First-principles data

According to HSE06-D3(BJ)//r2SCAN+rVV10, bis(ethylcyclopentadienyl)ruthenium adsorbed on a full inhibitor layer of (tert-butyl)(dimethylamino)dimethylsilane (bound by SiMe2(tBu)(NMe2) + H* → SiC6H15* + C2H7N; 2.1 per nm²), less one molecule per cell, on amorphous SiO2 with 4.1 OH per nm² (1.45 nm² cell) (remark: not checked against measurements; one patch of a glass that a learned potential made; the slab has a lower form) has an adsorption energy of the intact molecule, negative when bound of -0.98 eV.
According to transition-state theory on rev-vdW-DF2//r2SCAN+rVV10, the reaction O-H* + HfCp(OMe)3 → O-Hf(C5H5)(OMe)2* + MeOH (HfCp(OMe)3 = (cyclopentadienyl)trimethoxohafnium) at a full inhibitor layer of bis(dimethylamino)dimethylsilane (bound by SiMe2(NMe2)2 + H* → SiC4H12N* + C2H7N; 1.7 per nm²) on amorphous HfO₂ surface bearing 6.7 OH groups per nm² (1.19 nm² surface unit cell, gas-phase pressure of 10 Pa) (remark: not checked against measurements; from a constrained structure, not a true saddle; includes a rearrangement of the surface; one patch of a glass that a learned potential made; the top may be a constrained point on the way into the layer; with estimated vibrations) has a lg(r_net / s⁻¹) per site, competing pathways excluded, T = 150 °C of -9.9, a lg(r_net / s⁻¹) per site, competing pathways excluded, T = 250 °C of -9.3 and a lg(r_net / s⁻¹) per site, competing pathways excluded, T = 350 °C of -8.8.